When CH2C(OH)CHCO_ads on nickel (111) is calculated with detailed balance with unit sticking on rev-vdW-DF2 (remark: this method missed its lab check on binding energies), the log10(k_des/s⁻¹) at 200 °C is -6.9, the log10(k_des/s⁻¹) at 300 °C is -2.3 and the log10(k_des/s⁻¹) at 400 °C is 0.8.